Simulation summary

PtGe<sub>4</sub> [P3<sub>1</sub>21] by HSE06 hybrid DFT -> calculated band-gap energy 0.00 eV
CdBe<sub>3</sub>S<sub>3</sub>Se [Pmm2] by HSE06 hybrid DFT -> calculated band-gap energy 3.58 eV
PbZn3SSe3 [Pmm2], +0.5% uniaxial strain along [010] by r2SCAN meta-GGA -> calculated band-gap energy 0.99 eV
Y<sub>4</sub>CuZn [P4/mmm], keeping the Y<sub>4</sub>AgZn lattice by r2SCAN meta-GGA -> calculated band-gap energy 0.00 eV